Simulation summary

PBEsol predicts that Bi2CaLi4 [#166] (remark: without LO-TO splitting) has a maximum zone-center phonon frequency (no LO-TO splitting) of 380 cm^-1.
PBEsol gives GaZnCaSr [#216] (remark: without LO-TO splitting) a maximum zone-center phonon frequency (no LO-TO splitting) of 162 cm^-1.
PET-OMAD-S (machine-learned potential) predicts that MgHfSb [P4/nmm] (remark: without LO-TO splitting) has a maximum zone-center phonon frequency (no LO-TO splitting) of 235 cm^-1.
r2SCAN predicts that Pb7Ge4Si [#156] (on the lattice of Sn7Ge4Si) (remark: without LO-TO splitting) has a maximum zone-center phonon frequency (no LO-TO splitting) of 285 cm^-1.
SOGGA11 gives NiCr [#123] (remark: without LO-TO splitting) a maximum zone-center phonon frequency (no LO-TO splitting) of 264 cm^-1.
rVV10 predicts that Sn2ZrS5Se [#156] (+1.6% biaxial strain in the (0001) plane) (remark: without LO-TO splitting) has a maximum zone-center phonon frequency (no LO-TO splitting) of 315 cm^-1.
r2SCAN gives CuIn3As2S2 [P-4m2] (remark: without LO-TO splitting) a maximum zone-center phonon frequency (no LO-TO splitting) of 296 cm^-1.
HSE06 gives CrB-type YGe (-1.2% uniaxial strain along [100]) (remark: without LO-TO splitting) a maximum zone-center phonon frequency (no LO-TO splitting) of 213 cm^-1.